HSE06 hybrid DFT run on Si on C's site near the interface of SiO2 on 4H-SiC(11-20), 3.7 Å into the 4H-SiC from interface 2, at a site bonded to 4 Si (remark: one site in one model; a metastable level; includes a wider rearrangement of the stack; not converged with the cell's size; this method missed its lab check) finished: (+1/0) charge transition level above the VBM of 4H-SiC = 1.04 eV, E_C − ε(+1/0) of 4H-SiC = 2.09 eV, (+1/0) charge transition level above the a-SiO2 VBM = 3.17 eV, thermodynamic transition level (+1/0), energy below the conduction band minimum of amorphous SiO2 = 4.31 eV